First-principles data

Formula; Symmetry; Method; Result
Cu2MnAlSe4; I-42m; r²SCAN; "⟨q_Bader⟩(Cu) 0.48 e; ⟨q_Bader⟩(Mn) 1.13 e; ⟨q_Bader⟩(Al) 2.20 e; ⟨q_Bader⟩(Se) -1.07 e"
WNb₃S₈; R3m; r2SCAN+rVV10; "density of states at the Fermi level with spin-orbit coupling 0.40 per eV per atom; cohesive energy including spin-orbit coupling 5.50 eV per atom"